Computed values

Calculations on Co4RuSc (space group F-43m) with DFT-r2SCAN yield a reflectance (450 nm) of 59 %, a reflectance (550 nm) of 59 %, a reflectance (633 nm) of 62 % and a reflectance (650 nm) of 62 %.